First-principles data

Al₈ScY₃ (R3m) by r2SCAN (remark: metallic, and in good metals electrons carry most of the heat) → bulk over shear modulus 1.25, longitudinal sound speed 6.97 km/s, transverse sound speed 4.33 km/s, mean sound speed 4.77 km/s, Debye temperature 527 K, minimum lattice thermal conductivity 1.2 W/(m K)
Mg3ZnAl12 (P4/mmm) by r2SCAN (remark: metallic, and in good metals electrons carry most of the heat) → bulk over shear modulus 2.01, longitudinal sound speed 6.75 km/s, transverse sound speed 3.70 km/s, mean sound speed 4.12 km/s, Debye temperature 478 K, minimum lattice thermal conductivity 1.2 W/(m K)
LaPdAlN (P4/nmm) by r2SCAN (remark: metallic, and in good metals electrons carry most of the heat) → bulk over shear modulus 2.34, longitudinal sound speed 5.31 km/s, transverse sound speed 2.77 km/s, mean sound speed 3.10 km/s, Debye temperature 355 K, minimum lattice thermal conductivity 0.90 W/(m K)
BaIr12B6 (R-3m) by r2SCAN (remark: metallic, and in good metals electrons carry most of the heat) → bulk over shear modulus 2.84, longitudinal sound speed 4.92 km/s, transverse sound speed 2.41 km/s, mean sound speed 2.71 km/s, Debye temperature 341 K, minimum lattice thermal conductivity 0.97 W/(m K)
NaH₂AsO₄·H₂O (P2₁/m) by r2SCAN+rVV10 → bulk over shear modulus 2.23, longitudinal sound speed 4.67 km/s, transverse sound speed 2.47 km/s, mean sound speed 2.77 km/s, Debye temperature 382 K, minimum lattice thermal conductivity 1.2 W/(m K)
AuCu₆Si (Amm2) by r2SCAN (remark: metallic, and in good metals electrons carry most of the heat) → bulk over shear modulus 3.60, longitudinal sound speed 4.66 km/s, transverse sound speed 2.10 km/s, mean sound speed 2.37 km/s, Debye temperature 305 K, minimum lattice thermal conductivity 0.92 W/(m K)
Al₄CuGa₃Sr₂ (P4̄m2) by r2SCAN (remark: metallic, and in good metals electrons carry most of the heat) → bulk over shear modulus 2.03, longitudinal sound speed 4.86 km/s, transverse sound speed 2.65 km/s, mean sound speed 2.96 km/s, Debye temperature 322 K, minimum lattice thermal conductivity 0.75 W/(m K)
SnSr₃Te₄ (P4/mmm) by r2SCAN+rVV10 → bulk over shear modulus 1.67, longitudinal sound speed 3.66 km/s, transverse sound speed 2.11 km/s, mean sound speed 2.35 km/s, Debye temperature 212 K, minimum lattice thermal conductivity 0.40 W/(m K)